Within DFT-LDA, Cs2Na2HfTe4 (C222) is found to have a formation energy of -0.95 eV per atom. ordered CsNaMg0.5Zn0.5O2 (C2) was studied in r2SCAN-L, where its formation energy equals -1.68 eV per atom. WCo2Ni (P4/mmm) was studied in MACE-MPA-0 (machine-learned potential), where its formation energy equals -0.03 eV per atom. Within GGA-PBEsol, Zn2SnTe3Se (Cm) is found to have a formation energy of -0.30 eV per atom. NbCu2 (I4/mmm) was studied in r2SCAN meta-GGA, where its formation energy equals 0.07 eV per atom. Ca4YScS6 (C2/m) was studied in r2SCAN meta-GGA, where its formation energy equals -2.35 eV per atom. MgPb3S3Se (R3m) was studied in HSE06 hybrid DFT, where its formation energy equals -0.77 eV per atom. Fr4ZnSb2 (R-3m) was studied in r2SCAN meta-GGA, where its formation energy equals -0.54 eV per atom. Within MS2, BeCd4Se5 (I-4) (remark: doubtful: it includes the strain energy of another functional's geometry) is found to have a formation energy of -0.62 eV per atom. Mn2CoB2 (Cmmm) was studied in PET-OMat-S (machine-learned potential), where its formation energy equals -0.36 eV per atom. NbSi (Pnma) was studied in r2SCAN+rVV10 (remark: doubtful: it includes the strain energy of another functional's geometry), where its formation energy equals -0.61 eV per atom. CaAuZn2Si (I4mm) was studied in r2SCAN meta-GGA, where its formation energy equals -0.49 eV per atom. CdGaAlSTe2Se (P1) was studied in GGA-PBEsol, where its formation energy equals -0.55 eV per atom. Within mBEEF, ordered CuGa0.5Al0.5Te2 (I-4) (remark: doubtful: it includes the strain energy of another functional's geometry) is found to have a formation energy of -0.40 eV per atom. ordered Cd0.2Hg0.2Zn0.6Te (R3m) was studied in r2SCAN meta-GGA, where its formation energy equals -0.47 eV per atom. Within SCAN+rVV10, CsZnSbBr6 (P312) is found to have a formation energy of -1.21 eV per atom. Within RPA@r2SCAN, ordered FeSi0.25Ge0.75 (Im-3m) is found to have a formation energy of 0.03 eV per atom. Within HSE06 hybrid DFT, InGaBi2 (I-42d) (remark: doubtful: it includes the strain energy of another functional's geometry) is found to have a formation energy of -0.05 eV per atom. CdGa2Se2 (R-3m) was studied in DFT-LDA, where its formation energy equals -0.30 eV per atom. La2CoSn (R3m) was studied in GGA-PBEsol, where its formation energy equals -0.33 eV per atom. Within r2SCAN+rVV10, BaAg2P4 (Fddd) is found to have a formation energy of -0.36 eV per atom. Ba2NI (R-3m) was studied in SG4, where its formation energy equals -1.10 eV per atom. PtGaAgZn (P4mm) was studied in PET-MAD-S 1.6 (machine-learned potential), where its formation energy equals -0.15 eV per atom. SrFe2SiP (I4mm) was studied in HSE06 hybrid DFT, where its formation energy equals -0.11 eV per atom. Li2RhO2F (P-3m1) was studied in SOGGA11, where its formation energy equals -1.55 eV per atom. Within HSE06 hybrid DFT, PbSnS2 (P4/mmm) is found to have a formation energy of -0.45 eV per atom. K2Na2ZrS3Se (Cm) was studied in GGA-PBEsol, where its formation energy equals -1.29 eV per atom. Within r2SCAN meta-GGA, ordered Sc2S2Te0.5Se0.5 (Imm2) is found to have a formation energy of -1.71 eV per atom. Within HSE06 hybrid DFT, MgAl3O (Pm-3m) is found to have a formation energy of -0.22 eV per atom. Within GGA-PBEsol, ordered Ge0.25Sn0.75O2 (Pmmm) is found to have a formation energy of -1.69 eV per atom. Within r2SCAN meta-GGA, Ba6Se3TeS2 (C2/m) is found to have a formation energy of -2.34 eV per atom. Within optB88-vdW, Sn2Pb2SeTe3 (R3m) (remark: doubtful: it includes the strain energy of another functional's geometry) is found to have a formation energy of -0.40 eV per atom.